DFT results

- Si-H cleavage by HF$_2$⁻(aq) in Si(SiH$_3$)F$_2$-H (cluster model for Si), associative pathway, 3 additional explicit waters, etchant concentration 1 mol/L: ωB97M-V/C-PCM//B3LYP-D4 (remark: this method missed its lab check) Gibbs energy barrier at 25 °C (largest rise from the reactants or any minimum reached first) 36.5 kJ/mol, log10 of the Eyring rate per bond in s⁻¹ (25 °C, 1 mol/L of etchant) 6.4
- substitutional defect Fe_Mo in an unsupported 2H-MoSe$_2$ sheet one monolayer thick: r2SCAN+rVV10 (remark: such values missed their lab check) transition level above valence band (0/-1) 1.13 eV, transition level below conduction band (0/-1) 0.44 eV, transition level relative to the vacuum level (0/-1) -4.45 eV, transition level above valence band (-1/-2) 2.02 eV, transition level below conduction band (-1/-2) -0.45 eV, transition level relative to the vacuum level (-1/-2) -3.56 eV
- a-SiO$_2$ with a surface OH coverage of 4.1 per nm², inhibitor layer of acetic acid (bound by AcOH + OH* → C2H3O2* + H2O), 1.45 nm² surface unit cell: ωB97M-V//r2SCAN+rVV10 (remark: r2SCAN+rVV10 missed its lab check on layers' densities and losses; one patch of a glass that a learned potential made; the slab has a lower form) reaction energy per added molecule (from 0 to 0.7 per nm²) -0.16 eV, reaction energy per added molecule (from 0.7 to 1.4 per nm²) 0.16 eV, reaction energy per added molecule (from 1.4 to 2.1 per nm²) -0.08 eV, reaction energy per added molecule (from 2.1 to 2.8 per nm²) 0.14 eV, reaction energy per added molecule (from 2.8 to 3.4 per nm²) 0.10 eV, reaction energy per added molecule (from 3.4 to 4.1 per nm²) 0.52 eV
- O-site N at the (11-20) 180° domain boundary in R3c LiNbO$_3$, Y wall, defect charge -1 e, site (0.625, 0.875, 0.25) of the paraelectric rhombohedral parent cell, A$_{wall}$ = 82 Å² per defect: r2SCAN on r2SCAN+rVV10 geometries (remark: not checked against measurements; the two domains differ here, though by symmetry they shouldn't; uncorrected for its images' field, which can attract the wall) binding energy to the wall (positive if they attract) -0.007 eV, size of its energy difference between the two domains 0.034 eV
- amorphous HfO2 between W(110) electrodes, O atom (bonded to 2 Hf at 2.15 to 2.26 Å and 3 W at 2.20 to 2.58 Å; 1.6 Å into the amorphous HfO2 from the electrode's outer plane) in a stack: PBEsol ΔSCF on r2SCAN geometries (remark: atoms' shifts narrowly missed their lab check; one small model of the interface; the stack has a lower, rebuilt form; the shift's zero is unsure by a few tenths of an eV) core-level O 1s binding-energy shift (relative to the mean line 3 to 5.5 Å from the metal in the amorphous HfO2) 0.62 eV, initial-state part of the O 1s shift (relative to the mean line 3 to 5.5 Å from the metal in the amorphous HfO2) 1.33 eV, final-state (screening) part of the O 1s shift (relative to the mean line 3 to 5.5 Å from the metal in the amorphous HfO2) -0.71 eV
- amorphous In-Ga-Zn oxide (In:Ga:Zn = 3:1:1), Ga atom (bonded to 5 O at 1.82 to 2.12 Å), defect-free, quenched sample 1: LAK on r2SCAN geometries (remark: such values missed their lab check; a learned potential made the glass) quadrupole coupling C_Q of ⁷¹Ga 21.9 MHz
- vacancy-compensated Mg-doped Pca2₁ HfO$_2$, Mg on 6.25% of cation sites and vacancies on 3.12% of O sites, zero stress, single Hf$_{30}$Mg$_2$O$_{62}$ SQS, single domain, axis 1 ∥ long axis, axis 3 ∥ P (fluorite reference): LDA (remark: not checked against measurements) piezoelectric constant d33 -1.6 pm/V, piezoelectric constant d31 -0.1 pm/V, piezoelectric constant d32 -2.0 pm/V, piezoelectric constant d15 0.6 pm/V, piezoelectric constant d24 9.1 pm/V, piezoelectric constant d33,f of a clamped film (along c) -2.29 pm/V
- Si (P6$_3$/mmc, hexagonal), As-on-Si substitutional defect at the (0001)-plane I3 (T2) SF, charge state +1: HSE06 on r2SCAN geometries (VASP) (remark: not checked against measurements) segregation energy (on the site nearest the fault plane, negative if bound) -0.021 eV
- clean monoclinic HfO$_2$(001), ordered monolayer of the amine C10H6F17N (R-NH2 → RNH2*, R = 1H,1H,2H,2H-perfluorodecyl), grafting density 1.9 molecules/nm², 1 per simulation cell: rev-vdW-DF2 (remark: this kind of calculation missed its lab check; such changes were mostly too negative) change in work function on coating (the step in the vacuum level, with no band bending) -0.65 eV
- the reaction Mo(NH2)Br3* → Mo(NH2)Br2* + Br* on Mo/N-terminated β-Mo2N(001): RPBE//rev-vdW-DF2 activation barrier from the adsorbed reactant 0.49 eV
- bare Ru(0001), reaction Ru(tmm)(CO)3 → Ru(tmm)(CO)2* + CO* (Ru(tmm)(CO)3 = tricarbonyl(trimethylenemethane)ruthenium) at a full inhibitor layer of isopropanol (bound by iPrOH → C3H7O* + ½ H2; 3.8 per nm²), less one molecule per cell,, 1.57 nm² cell: rev-vdW-DF2//r2SCAN+rVV10 (remark: not checked against measurements; the inhibitors move aside, over an unknown barrier) reaction energy (from the separated reactants to the adsorbed products) -2.58 eV
- SiMeCl3 adsorbed on bare C54-TiSi2(001), coverage 0.64 per nm², reacted: split into SiCH3Cl2 (on Si and Ti) and Cl (on Ti), 1 Si-Cl bond opened: optB88-vdW (remark: not checked against measurements; the thin slab distorts; the surface is metastable, as it has a lower form; other products may be lower) reactive adsorption energy from the gas (negative if exothermic) -2.65 eV
- rocksalt InTe, DFT-r2SCAN optimised crystal structure: HSE06 + Boltzmann transport with a constant mean free path (remark: the same calculation in r2SCAN missed its lab check; without dispersion, so weakly bound layers or chains may lie too far apart) apparent carrier density from the size of the mean Hall coefficient at 295 K 1.70 ×10²² cm⁻³, Hall mobility at 295 K per nm of mean free path 3.01 cm²/(V s)
- Mo(CO)3(a) → Mo(CO)2(a) + CO(a) on the molybdenum (321) surface: rev-vdW-DF2 (remark: this method missed its lab check) activation barrier from the adsorbed reactant 0.42 eV
- Ge, Te$_{Ge}$ center, charge state +2: HSE06 (remark: from a small supercell, whose images affect the defect strongly) distance from Te to Ge (the 4 nearest Ge) 2.70 Å, stretching force constant between Te and Ge (the 4 nearest Ge) 4.0 eV/Å²
- amorphous Si3N4 with 4.3 NH2 and 4.3 NH per nm², reaction iPrOH → OiPr* + H* (by O-H scission, opening one of the surface's Si-N bonds; iPrOH = isopropanol), 1.16 nm² cell, gas at 10 Pa: transition-state theory on HSE06-D3(BJ)//r2SCAN+rVV10 (remark: r2SCAN+rVV10 missed its lab check on sticking probabilities; its edge-sharing tetrahedra may be unusually reactive; one patch of a glass that a learned potential made; the slab has a lower form) Arrhenius activation energy of the reaction from the adsorbed state (250 °C) 1.36 eV, log10 of the rate constant of the reaction from the adsorbed state in s⁻¹ (250 °C) -1.4, log10 of the reverse rate constant in s⁻¹ (250 °C) -1.9, log10 of the forward rate per site in s⁻¹, ignoring the reverse reaction (250 °C) -6.0
- amorphous Ga-Zn-O with Ga:Zn = 1:5, Zn atom (neighbours O at 1.95, 2.00 and 2.03 Å; nearest metal Zn at 2.76 Å; 1.91 Å from the defect) with the most spin in its sphere at an O vacancy (charge +1; the missing O was bonded to 4 Zn; nearest metals Zn at 1.8 Å, Zn at 1.9 Å, Zn at 2.4 Å, Zn at 3.0 Å and Zn at 3.1 Å): r2SCAN (remark: not checked against measurements; a learned potential made the glass; the isotropic part lacks core polarization; this form is never the stable one in HSE06) isotropic ⁶⁷Zn hyperfine coupling 316 MHz, principal ⁶⁷Zn hyperfine value (smallest in size) 305 MHz, principal ⁶⁷Zn hyperfine value (middle in size) 307 MHz, principal ⁶⁷Zn hyperfine value (largest in size) 336 MHz
- bare Pnma-NiSi(010) (shortest cell edge along b), C atom (in CH3; bonded to 3 H, and to Si of the surface) of reacted AlMe2(OiPr) (split into C4H10AlO (on Ni and Si) and CH3 (on Si)), coverage = 0.44/nm2: r2SCAN on r2SCAN+rVV10 geometries (remark: the thin slab distorts; the surface is metastable, as it has a lower form; other products may be lower) Bader charge of C (ground state) -0.68 e, Bader charge of C (with the core hole, counting its charge) -1.40 e, adsorbate's gain of Bader electrons with the core hole (which overstates the charge transfer) 0.42
- gas-phase reaction SiH3Cl + NH3 → SiH2Cl(NH2) + H2: transition-state theory on PBE0-D3(BJ) (remark: not checked against measurements; the barrier from the reactants' complex may be much higher) log10 of the rate per molecule in s⁻¹ under 100 Pa of the co-reactant (200 °C) -10.7, log10 of the rate per molecule in s⁻¹ under 100 Pa of the co-reactant (300 °C) -8.3, log10 of the rate per molecule in s⁻¹ under 100 Pa of the co-reactant (400 °C) -6.6
- aqueous equilibrium [Ce(H2O)9]⁴⁺ + C3H2O4²⁻ ⇌ [Ce(C3H3O4)(OH)(H2O)6]²⁺ + 2 H2O, ligand, in any protonation state: malonate: r2SCAN-D4/SMD//B3LYP-D4 with 12 explicit outer waters (remark: the same calculation in ωB97M-V/SMD missed its lab check; the method's mean absolute error on like measurements is 1.9 log units) log10 of the binding constant at 25 °C 10.4
- unfunctionalized TiN(100), ordered monolayer of the thiol C11H24S (R-SH → RS* + ½ H2, R = undecyl), grafting density 4.48 molecules/nm², 2 per simulation cell: r2SCAN+rVV10 on rev-vdW-DF2 geometries (remark: not checked against measurements) reaction energy per molecule (from the uncoated surface and the gas, negative if favourable) -2.22 eV, work function of the uncoated surface 2.78 eV
- substitutional germanium (Ge_In) with additional hydrogen near the a-HfO$_2$/a-In$_3$GaZn$_2$O$_8$ heterointerface, within non-crystalline In$_3$GaZn$_2$O$_8$, 3.3 Å from interface no. 1: r2SCAN (remark: one site in one model; its depth differs with its charge; not checked against measurements) binding energy (positive if bound) relative to a free H atom (Fermi level at the VBM of amorphous In3GaZn2O8) 3.94 eV, binding energy (positive if bound) relative to a free H atom (Fermi level at mid-gap of amorphous In3GaZn2O8) 3.35 eV, binding energy (positive if bound) relative to a free H atom (Fermi level at the CBM of amorphous In3GaZn2O8) 2.76 eV
- amorphous InGaZnO4 of low density (5.24 g/cm³), Ga atom (bonded to 4 O; 3.48 Å from the defect) at interstitial H (charge +1; as a hydroxyl; nearest metals Ga at 2.4 Å, Ga at 2.5 Å, Ga at 2.5 Å, Ga at 2.6 Å and Zn at 2.8 Å): r2SCAN (remark: such values missed their lab check; a learned potential made the glass; the sign means little, as η is near 1) quadrupole coupling C_Q of ⁷¹Ga -19.5 MHz, field-gradient asymmetry η 0.94
- interstitial hydrogen near the interface between amorphous ZrO$_2$ and the underlying amorphous Al$_2$O$_3$, depth of 1.7 Å in amorphous Al$_2$O$_3$ from interface 1, 1 O neighbor(s) in charge state +1, 1 Al neighbor(s) in charge state -1: TASK (remark: one site in one model; the H stays a proton, with its electrons on the stack's own atoms; the same calculation in HSE06 missed its lab check) effective correlation energy U (charge 0) -1.64 eV
- clean Si(001)-2×1, strained by −3.0% in its plane, reaction As (adatom) + Si (top layer) → As (top layer) + Si (adatom) (an adatom's exchange into the top layer), 2.22 nm² cell: transition-state theory on rev-vdW-DF2//r2SCAN+rVV10 (remark: not checked against measurements; a bare dimer is flat rather than buckled in some state) log10 of the rate constant of crossing the barrier in s⁻¹ (400 °C) 5.8, log10 of the rate constant of crossing the barrier in s⁻¹ (600 °C) 7.4, log10 of the rate constant of crossing the barrier in s⁻¹ (800 °C) 8.4, log10 of the rate constant of crossing the barrier in s⁻¹ (1000 °C) 9.1
- gas-phase dissociative electron attachment e⁻ + AlH2(NMe2) → AlH(NMe2)⁻ + H: PBE0-D3(BJ)//ωB97X-D3(BJ) (remark: not checked against measurements) thermochemical threshold energy at 0 K 2.45 eV
- chlorine substituting for oxygen in amorphous indium zinc oxide with In:Zn = 1:2, O site originally coordinated by Zn (1.88 Å) and two In (2.03 and 2.05 Å): HISS (remark: a learned potential made the glass; not checked against measurements; one site in one model; the ion has left its site, so it's more like an interstitial near a neutral vacancy; includes a lasting rearrangement of the glass) transition level below conduction band (+1/-1) -0.24 eV
- amorphous MoO$_3$ surface bearing 4.1 OH groups per square nanometer, a model of the native oxide on Mo metal, inhibitor layer of butanethiol (bound by BuSH + OH* → C4H9S* + H2O), 1.46 nm² surface unit cell: r2SCAN+rVV10 (remark: this method missed its lab check on layers' densities and losses; one patch of a glass that a learned potential made; the full layer is unfavourable at 200 °C and 100 Pa; this layer may not form) reaction energy per added molecule (from 3.4 to 4.1 per nm²) 0.26 eV
- the gas-phase dissociation TeO2Br⁺ (rearranged) → TeO2⁺ + Br: ωB97M-V//ωB97X-D3(BJ) (remark: not checked against measurements) dissociation energy at 0 K 2.05 eV
- argutite (GeO$_2$), F$_{O}$ center, defect charge +1, conc. 1E20 cm-3, temp. 300 K, relaxation-time approx., w/o free-carrier scattering: HSE06 (partly with r2SCAN force constants) + T-matrix and Boltzmann transport (remark: the same calculation in r2SCAN missed its lab check on dopants that give free carriers; the defect's scattering is probably a little low) phonon frequency (below which 50% of the heat is carried) 3.9 THz, phonon mean free path (below which 50% of the heat is carried) 71 nm
- GaAs (F-43m) with Si on 1.56% of the Ga sites (3.4×10²⁰ cm⁻³), periodic array of neutral dopants, at the undoped r2SCAN lattice, no spin-orbit coupling: LAK on r2SCAN geometries (remark: the same calculation in HSE06 missed its lab check; the sampled k-points may miss some valleys) Fermi level above the valence band edge 1.868 eV, rise of the absorption edge 0.497 eV, optical effective mass of the electrons 0.192 m_e, unscreened plasma energy 1.57 eV
- sapphire (Al$_2$O$_3$), C$_{Al}$-F$_{O}$ pair, minimum-energy configuration at every charge state: HSE06 (remark: the supercell may bias an open shell's anisotropy; not checked against measurements) slope of the formation energy with tensile biaxial strain in the (001) plane (charge +1, Fermi level at the valence band top) 224 meV/%, slope of the formation energy with tensile strain under uniaxial stress along [100] (charge +1, Fermi level at the valence band top, minimum over orientations) 70 meV/%, slope of the formation energy with tensile strain under uniaxial stress along [100] (charge +1, Fermi level at the valence band top, maximum over orientations) 92 meV/%